First-principles data

Task: estimate the r2SCAN with a full core hole result for an O atom (of a hydroxyl; neighbours Ga at 2.02 Å (which has 6 O), In at 2.23 Å (5 O), In at 2.48 Å (5 O); H at 0.981 Å; 0.98 Å from the defect) at interstitial H (charge +1; as a hydroxyl; nearest metals In at 2.3 Å, Ga at 2.4 Å, In at 2.5 Å, Ga at 2.6 Å and Ga at 2.9 Å) in a-InGaZnO4 (broadening of 1 eV, energy axis shifted so the ZnO peak matches experiment) (remark: such values missed their lab check; a learned potential made the glass).
Answer: onset of the O K-edge absorption (where the cross-section reaches 0.25 Mb) 533.44 eV, centroid of the O K-edge absorption (over 528 to 548 eV) 539.33 eV, peak energy of the O K-edge absorption (1st of 3 peaks) 534.5 eV, peak energy of the O K-edge absorption (2nd of 3 peaks) 536.5 eV and peak energy of the O K-edge absorption (3rd of 3 peaks) 540.2 eV